Formula; Symmetry; lab value; Functional; Formation energy per atom [eV atom⁻¹]
Bi₃Ag₂₅O₁₈; P3̄; -; r²SCAN; -0.35
BaRhCu2; R-3m; -; r²SCAN; -0.11
NbTiO₄; P1̄; -; r2SCAN+U; -3.12
Y₂LiNaTe₄; P2/m; -; r2SCAN+rVV10; -1.55
ordered Zr₁.₅Ti₀.₅Sb; Immm; -; r²SCAN; -0.75
C₁₂H₁₀CoN₈; P1̄; -; r2SCAN+rVV10; 0.13
AlSrRbF₆; Imma; -; r²SCAN; -3.83
MoNb₅; Cmmm; -; r²SCAN; -0.04
AlFeCuO₄; P2₁; -; r2SCAN+U; -2.01
Zn3Sn; P-1; -; r²SCAN; 0.08
Ni2SiAs; Pbca; -; r²SCAN; -0.38
Al₅Co₂Sr; Immm; -; r²SCAN; -0.33
(NH₄)₄(UO₂)₂(C₂O₄)₃(SCN)₂·2H₂O; P1̄; -; r2SCAN+rVV10; -1.10
V₂Bi₄O₁₁; Cm; -; r²SCAN; -1.87
Bi₅Sr₈I; I4̄; -; r2SCAN+rVV10; -1.25
SrCaRh; Pmma; -; r²SCAN; -0.24
K2CrCl6; Fm-3m; -; r2SCAN+U+rVV10; -1.62
Zn₂RuZr; Pmmn; -; r²SCAN; -0.35
SnZn₃La₄; R3̄m; -; r²SCAN; -0.46
SnRb₂As₂; Ibam; -; r2SCAN+rVV10; -0.55
Ni₂Zr₂Hf; P4/mbm; -; r²SCAN; -0.32
GdS2Br2; P-1; -; r2SCAN+rVV10; -1.47
RuGd₇I₁₂; R3̄; -; r2SCAN+rVV10; -1.42
C₁₉H₁₁Cl₂CuN₃OS₂; P1̄; -; r2SCAN+rVV10; -0.05
AlYLa₂; P4/mmm; -; r²SCAN; -0.20
PdCaP₂O₇; Imma; -; r²SCAN; -2.35
Er₂NdTl₃S₆; C2/m; -; r2SCAN+rVV10; -1.72
Ba3Sr2Al5Sn; P-6m2; -; r²SCAN; -0.43
ZrAt₂Cl; Cmcm; -; r2SCAN+rVV10; -1.25
RbF; Pm-3m; RbF (Fm-3m): formation enthalpy = -132.8 kcal/mol, or -2.879 eV/atom (298 K); r²SCAN; -2.82
Ga₃Mg₅Ba₂; Ibam; -; r²SCAN; -0.26
Au₂DySi₂; I4/mmm; -; r²SCAN; -0.60